Calculated properties

Compound & Space group & Case & Theory & d(Ta–N) of the most stretched bond at shear strain γ = 17.5% [Å] \\
\hline
TaN & P-62m & ε-phase structure, in shear on (01-10) along [0001], other stresses relaxed & DFT-r2SCAN & 2.400 \\